Computed values

1. Au5Ca (F-43m): r2SCAN meta-GGA density of states within about 0.4 eV of the Fermi level 0.307 states/eV per atom
2. CaAsP2 (C2/m): DFT-LDA (remark: doubtful: it includes the strain energy of another functional's geometry) formation energy -0.61 eV per atom
3. In2O2ClBr (Pmm2): PBE+D3 calculated band gap 2.12 eV
4. MoW3S4Te4 (Pm), neutral vacant S site (site 1 of 4), 24-atom cell, from the pure elements: r²SCAN+D3(BJ) formation energy 2.43 eV
5. IrCoW6 (Pm-3): DFT (PBE) magnetic moment 0.13 μB per atom
6. Ta6AuAg (Pm-3), Pd substituting for Ag, 1 in 4: SevenNet-l3i5 (machine-learned potential) substitution energy -1.59 eV
7. MoW2N3 (Cm), (010) surface, 8.6 Å film: DFT (PBE) mean distance to the nearest neighbour 2.122 Å, distance between the film's outermost nuclei 7.086 Å, shortest distance between two atoms 2.077 Å
8. Si5C3 (P-43m): HSE06 hybrid DFT calculated gap between filled and empty levels 0.000 eV
9. TiZr2N3 (Immm): PET-OMAD-S (machine-learned potential) volume 11.0 Å³ per atom
10. Cs2SiSe3 (C2/m), Al atom occupying a Si lattice site, 25% Al: PBE+D3(BJ) (remark: doubtful) net spin moment of the cell 0.000 μB, largest spin moment on one atom 0.000 μB
11. InCu3O2 (R-3m), Cd substituting for In, 1 in 4: DFT (PBEsol) substitution energy 0.45 eV
12. PtSnS2Se2 (C2/m), ultrathin sheet, 3 layers: PBE+D3(BJ) hole mass (harmonic mean over directions) 0.320 m_e
13. wurtzite gallium antimonide, (11-20) surface, 12.8 Å film: PBE0+D3(BJ)-ATM ionization energy 5.24 eV; vs measured: GaSb (F-43m): ionisation energy = 4.71 eV (photothreshold)
14. In3Al2As2Sb3 (Imm2): SevenNet-l3i5 (machine-learned potential) lowest optical phonon at the zone centre (negative if imaginary) 32.94 cm⁻¹
15. Lu3ScAu4Sn4 (P-43m): PET-OMAD-S (machine-learned potential) bulk modulus 90 GPa
16. K2Se3 (potassium triselenide) (Cc), As atom occupying a Se lattice site (5-fold site), 1 in 18: DFT-LDA calculated gap between filled and empty levels 0.054 eV